Calculated properties

At the rev-vdW-DF2 level, SiH₃CH₃* → CH₃* + SiH₃* on silicon-terminated C54-TiSi₂(111) with 3.7 preadsorbed N(CH₃)₂/nm² (1.36 nm² surface supercell) (remark: the layer rearranges into a higher form than its reference, and a lower one may exist) shows a breaking C-Si bond distance at the TS of 2.24 Å, a ν_imag of the transition state (magnitude, slab frozen) of 284 cm-1, a Q_ads^TS (Bader, net) of -0.58 e and a ZPE correction to the forward barrier of -0.07 eV.